Calculated properties

r²SCAN gives Co_Si in 3C-SiC (lowest-energy structure taken separately for each charge) (remark: not checked against measurements) a transition level ε(+/0) measured from the VBM of 0.92 eV, a pressure coefficient of the energy separation from the VBM up to the (+1/0) level of 7 meV/GPa and a d[EC − ε(+1/0)]/dP of -10 meV/GPa.
r2SCAN+rVV10 gives an m-HfO2 (-101) slab in vacuum (P21/c, 8 cation layers) (after adsorption of 5 H2O per 35 Å² on each of the two surfaces) (remark: not checked against measurements; some molecules are loosely bound and turn easily; sensitive to the arrangement of H) an effective coordination number CN_eff for cation plane 7, starting from the termination with the higher vacuum level of 6.8 and an effective coordination number CN_eff for cation plane 8, starting from the termination with the higher vacuum level of 6.7.